crystal  space group  method  DOS at the Fermi level (SOC included) [per eV per atom]
cubic CuSbTe  No. 198  r²SCAN  0.51